Relaxed structures from a DFT study of these cases, among others:
- a bilayer of H-MoSTe (S-Mo-Te from the bottom) in AbA BcB stacking; sites lettered from the bottom, anions in capitals
- a bilayer of H-MoSTe (S-Mo-Te from the bottom) in AbA CaC stacking; sites lettered from the bottom, anions in capitals
- a bilayer of H-MoSTe (S-Mo-Te from the bottom) midway between AbA BcB and AbA CaC stacking; sites lettered from the bottom, anions in capitals
- a bilayer of H-MoSTe (S-Mo-Te from the bottom) in AbA AbA stacking; sites lettered from the bottom, anions in capitals
- a bilayer of H-MoSTe (S-Mo-Te from the bottom) sliding from AbA BcB to AbA CaC stacking; sites lettered from the bottom, anions in capitals
- a bilayer of H-MoSTe (S-Mo-Te from the bottom) with its upper layer shifted 1/6 of the cell's long diagonal from AbA AbA stacking; sites lettered from the bottom, anions in capitals
- a bilayer of H-MoSTe (S-Mo-Te from the bottom) with its upper layer shifted 5/12 of the cell's long diagonal from AbA AbA stacking; sites lettered from the bottom, anions in capitals
- a bilayer of H-MoSTe (S-Mo-Te from the bottom) with its upper layer shifted 7/12 of the cell's long diagonal from AbA AbA stacking; sites lettered from the bottom, anions in capitals

They can include metastable forms, forms that only their symmetry keeps from distorting, and reference structures, such as a clean host or a free molecule. Many lattices were held, and may come from another functional.

A free-standing sheet (2 Mo, 2 S and 2 Te atoms), relaxed in r2SCAN+rVV10:
6
Lattice="2.9009 -1.6749 0 2.9009 1.6749 0 0 0 24" pbc="T T F"
S 0 0 6.679
Mo 1.934 0 8.148
Te 0 0 10.043
S 0 0 13.959
Mo 1.934 0 15.43
Te 0 0 17.321

A free-standing sheet (2 Mo, 2 S and 2 Te atoms), relaxed in r2SCAN+rVV10 with the layers' lateral shift held:
6
Lattice="2.9009 -1.6749 0 2.9009 1.6749 0 0 0 24" pbc="T T F"
S 0.003 0 6.809
Mo 1.935 0 8.278
Te 5.798 0 10.173
S 0.97 0 13.829
Mo 2.901 0 15.3
Te 0.964 0 17.191

A free-standing sheet (2 Mo, 2 S and 2 Te atoms), relaxed in r2SCAN+rVV10:
6
Lattice="2.9009 -1.6749 0 2.9009 1.6749 0 0 0 24" pbc="T T F"
S 0 0 7.003
Mo 1.934 0 8.472
Te 0 0 10.366
S 1.934 0 13.635
Mo 3.868 0 15.107
Te 1.934 0 16.998

A free-standing sheet (2 Mo, 2 S and 2 Te atoms), relaxed in r2SCAN+rVV10 with the layers' lateral shift held:
6
Lattice="2.9009 -1.6749 0 2.9009 1.6749 0 0 0 24" pbc="T T F"
S 5.8 0 6.964
Mo 1.934 0 8.433
Te 0.002 0 10.327
S 2.416 0 13.674
Mo 4.351 0 15.145
Te 2.419 0 17.037

A free-standing sheet (2 Mo, 2 S and 2 Te atoms), relaxed in r2SCAN+rVV10 with the layers' lateral shift held:
6
Lattice="2.9009 -1.6749 0 2.9009 1.6749 0 0 0 24" pbc="T T F"
S 0 0 6.928
Mo 1.934 0 8.397
Te 0 0 10.291
S 2.901 0 13.711
Mo 4.835 0 15.182
Te 2.901 0 17.072

A free-standing sheet (2 Mo, 2 S and 2 Te atoms), relaxed in r2SCAN+rVV10 with the layers' lateral shift held:
6
Lattice="2.9009 -1.6749 0 2.9009 1.6749 0 0 0 24" pbc="T T F"
S 0.001 0 6.934
Mo 1.934 0 8.403
Te 5.801 0 10.296
S 3.386 0 13.705
Mo 5.318 0 15.176
Te 3.383 0 17.067

A free-standing sheet (2 Mo, 2 S and 2 Te atoms), relaxed in r2SCAN+rVV10:
6
Lattice="2.9009 -1.6749 0 2.9009 1.6749 0 0 0 24" pbc="T T F"
S 0 0 6.954
Mo 1.934 0 8.423
Te 0 0 10.317
S 3.868 0 13.684
Mo 0 0 15.156
Te 3.868 0 17.046

A free-standing sheet (2 Mo, 2 S and 2 Te atoms), relaxed in r2SCAN+rVV10 with the layers' lateral shift held:
6
Lattice="2.9009 -1.6749 0 2.9009 1.6749 0 0 0 24" pbc="T T F"
S 5.799 0 6.801
Mo 1.933 0 8.27
Te 0.004 0 10.165
S 4.832 0 13.837
Mo 0.967 0 15.308
Te 4.838 0 17.199

A free-standing sheet (2 Mo, 2 S and 2 Te atoms), relaxed in rev-vdW-DF2:
6
Lattice="2.8943 -1.671 0 2.8943 1.671 0 0 0 24" pbc="T T F"
S 0 0 6.697
Mo 1.93 0 8.177
Te 0 0 10.09
S 0 0 13.912
Mo 1.93 0 15.394
Te 0 0 17.304

A free-standing sheet (2 Mo, 2 S and 2 Te atoms), relaxed in rev-vdW-DF2 with the layers' lateral shift held:
6
Lattice="2.8943 -1.671 0 2.8943 1.671 0 0 0 24" pbc="T T F"
S 0.004 0 6.827
Mo 1.93 0 8.307
Te 5.784 0 10.22
S 0.968 0 13.782
Mo 2.894 0 15.264
Te 0.961 0 17.174

A free-standing sheet (2 Mo, 2 S and 2 Te atoms), relaxed in rev-vdW-DF2:
6
Lattice="2.8943 -1.671 0 2.8943 1.671 0 0 0 24" pbc="T T F"
S 0 0 7.035
Mo 1.93 0 8.516
Te 0 0 10.427
S 1.93 0 13.573
Mo 3.859 0 15.057
Te 1.93 0 16.966

A free-standing sheet (2 Mo, 2 S and 2 Te atoms), relaxed in rev-vdW-DF2 with the layers' lateral shift held:
6
Lattice="2.8943 -1.671 0 2.8943 1.671 0 0 0 24" pbc="T T F"
S 5.786 0 6.991
Mo 1.929 0 8.472
Te 0.002 0 10.384
S 2.41 0 13.617
Mo 4.341 0 15.1
Te 2.414 0 17.01

A free-standing sheet (2 Mo, 2 S and 2 Te atoms), relaxed in rev-vdW-DF2 with the layers' lateral shift held:
6
Lattice="2.8943 -1.671 0 2.8943 1.671 0 0 0 24" pbc="T T F"
S -0.001 0 6.946
Mo 1.93 0 8.427
Te 0 0 10.339
S 2.894 0 13.662
Mo 4.824 0 15.145
Te 2.894 0 17.054

A free-standing sheet (2 Mo, 2 S and 2 Te atoms), relaxed in rev-vdW-DF2 with the layers' lateral shift held:
6
Lattice="2.8943 -1.671 0 2.8943 1.671 0 0 0 24" pbc="T T F"
S 0.001 0 6.954
Mo 1.93 0 8.435
Te 5.787 0 10.346
S 3.378 0 13.654
Mo 5.306 0 15.138
Te 3.375 0 17.046

A free-standing sheet (2 Mo, 2 S and 2 Te atoms), relaxed in rev-vdW-DF2:
6
Lattice="2.8943 -1.671 0 2.8943 1.671 0 0 0 24" pbc="T T F"
S 0 0 6.975
Mo 1.93 0 8.456
Te 0 0 10.367
S 3.859 0 13.633
Mo 0 0 15.118
Te 3.859 0 17.026

A free-standing sheet (2 Mo, 2 S and 2 Te atoms), relaxed in rev-vdW-DF2 with the layers' lateral shift held:
6
Lattice="2.8943 -1.671 0 2.8943 1.671 0 0 0 24" pbc="T T F"
S 5.785 0 6.818
Mo 1.929 0 8.298
Te 0.004 0 10.21
S 4.82 0 13.791
Mo 0.965 0 15.274
Te 4.827 0 17.183

A free-standing sheet (2 Mo, 2 S and 2 Te atoms), relaxed in optB86b-vdW:
6
Lattice="2.8914 -1.6693 0 2.8914 1.6693 0 0 0 24" pbc="T T F"
S 0 0 6.692
Mo 1.928 0 8.174
Te 0 0 10.086
S 0 0 13.915
Mo 1.928 0 15.398
Te 0 0 17.308

A free-standing sheet (2 Mo, 2 S and 2 Te atoms), relaxed in optB86b-vdW with the layers' lateral shift held:
6
Lattice="2.8914 -1.6693 0 2.8914 1.6693 0 0 0 24" pbc="T T F"
S 0.004 0 6.82
Mo 1.928 0 8.302
Te 5.779 0 10.215
S 0.967 0 13.787
Mo 2.891 0 15.27
Te 0.96 0 17.18

A free-standing sheet (2 Mo, 2 S and 2 Te atoms), relaxed in optB86b-vdW:
6
Lattice="2.8914 -1.6693 0 2.8914 1.6693 0 0 0 24" pbc="T T F"
S 0 0 7.027
Mo 1.928 0 8.509
Te 0 0 10.421
S 1.928 0 13.579
Mo 3.855 0 15.064
Te 1.928 0 16.974

A free-standing sheet (2 Mo, 2 S and 2 Te atoms), relaxed in optB86b-vdW with the layers' lateral shift held:
6
Lattice="2.8914 -1.6693 0 2.8914 1.6693 0 0 0 24" pbc="T T F"
S 5.781 0 6.984
Mo 1.927 0 8.465
Te 0.002 0 10.378
S 2.408 0 13.623
Mo 4.337 0 15.108
Te 2.411 0 17.017

A free-standing sheet (2 Mo, 2 S and 2 Te atoms), relaxed in optB86b-vdW with the layers' lateral shift held:
6
Lattice="2.8914 -1.6693 0 2.8914 1.6693 0 0 0 24" pbc="T T F"
S -0.001 0 6.939
Mo 1.928 0 8.421
Te 0 0 10.333
S 2.892 0 13.667
Mo 4.819 0 15.152
Te 2.891 0 17.061

A free-standing sheet (2 Mo, 2 S and 2 Te atoms), relaxed in optB86b-vdW with the layers' lateral shift held:
6
Lattice="2.8914 -1.6693 0 2.8914 1.6693 0 0 0 24" pbc="T T F"
S 0.001 0 6.947
Mo 1.928 0 8.429
Te 5.781 0 10.341
S 3.375 0 13.66
Mo 5.301 0 15.144
Te 3.372 0 17.053

A free-standing sheet (2 Mo, 2 S and 2 Te atoms), relaxed in optB86b-vdW:
6
Lattice="2.8914 -1.6693 0 2.8914 1.6693 0 0 0 24" pbc="T T F"
S 0 0 6.97
Mo 1.928 0 8.451
Te 0 0 10.363
S 3.855 0 13.637
Mo 0 0 15.122
Te 3.855 0 17.031

A free-standing sheet (2 Mo, 2 S and 2 Te atoms), relaxed in optB86b-vdW with the layers' lateral shift held:
6
Lattice="2.8914 -1.6693 0 2.8914 1.6693 0 0 0 24" pbc="T T F"
S 5.78 0 6.811
Mo 1.927 0 8.293
Te 0.004 0 10.206
S 4.816 0 13.796
Mo 0.964 0 15.279
Te 4.822 0 17.189

A free-standing sheet (2 Mo, 2 S and 2 Te atoms), relaxed in LDA:
6
Lattice="2.8509 -1.646 0 2.8509 1.646 0 0 0 24" pbc="T T F"
S 0 0 6.728
Mo 1.901 0 8.194
Te 0 0 10.091
S 0 0 13.91
Mo 1.901 0 15.376
Te 0 0 17.272

A free-standing sheet (2 Mo, 2 S and 2 Te atoms), relaxed in LDA with the layers' lateral shift held:
6
Lattice="2.8509 -1.646 0 2.8509 1.646 0 0 0 24" pbc="T T F"
S 0.003 0 6.88
Mo 1.901 0 8.345
Te 5.698 0 10.243
S 0.953 0 13.758
Mo 2.851 0 15.225
Te 0.947 0 17.121

A free-standing sheet (2 Mo, 2 S and 2 Te atoms), relaxed in LDA:
6
Lattice="2.8509 -1.646 0 2.8509 1.646 0 0 0 24" pbc="T T F"
S 0 0 7.13
Mo 1.901 0 8.595
Te 0 0 10.493
S 1.901 0 13.506
Mo 3.801 0 14.976
Te 1.901 0 16.871

A free-standing sheet (2 Mo, 2 S and 2 Te atoms), relaxed in LDA with the layers' lateral shift held:
6
Lattice="2.8509 -1.646 0 2.8509 1.646 0 0 0 24" pbc="T T F"
S 5.699 0 7.078
Mo 1.9 0 8.543
Te 0.003 0 10.441
S 2.374 0 13.558
Mo 4.276 0 15.028
Te 2.378 0 16.923

A free-standing sheet (2 Mo, 2 S and 2 Te atoms), relaxed in LDA with the layers' lateral shift held:
6
Lattice="2.8509 -1.646 0 2.8509 1.646 0 0 0 24" pbc="T T F"
S 5.701 0 7.022
Mo 1.901 0 8.487
Te 0.001 0 10.385
S 2.851 0 13.615
Mo 4.751 0 15.084
Te 2.851 0 16.979

A free-standing sheet (2 Mo, 2 S and 2 Te atoms), relaxed in LDA with the layers' lateral shift held:
6
Lattice="2.8509 -1.646 0 2.8509 1.646 0 0 0 24" pbc="T T F"
S 0.001 0 7.029
Mo 1.901 0 8.494
Te 5.7 0 10.391
S 3.328 0 13.608
Mo 5.227 0 15.077
Te 3.324 0 16.972

A free-standing sheet (2 Mo, 2 S and 2 Te atoms), relaxed in LDA:
6
Lattice="2.8509 -1.646 0 2.8509 1.646 0 0 0 24" pbc="T T F"
S 0 0 7.054
Mo 1.901 0 8.52
Te 0 0 10.416
S 3.801 0 13.582
Mo 0 0 15.053
Te 3.801 0 16.947

A free-standing sheet (2 Mo, 2 S and 2 Te atoms), relaxed in LDA with the layers' lateral shift held:
6
Lattice="2.8509 -1.646 0 2.8509 1.646 0 0 0 24" pbc="T T F"
S 5.699 0 6.868
Mo 1.9 0 8.333
Te 0.003 0 10.231
S 4.749 0 13.77
Mo 0.95 0 15.237
Te 4.755 0 17.132

A free-standing sheet (2 Mo, 2 S and 2 Te atoms), relaxed in r2SCAN+rVV10 with the layers' lateral shift held:
6
Lattice="2.9009 -1.6749 0 2.9009 1.6749 0 0 0 24" pbc="T T F"
S 2.901 1.671 6.874
Mo 1.934 -0.001 8.344
Te 2.901 -1.67 10.238
S 2.901 0.415 13.764
Mo 4.835 0.419 15.235
Te 2.901 0.423 17.125
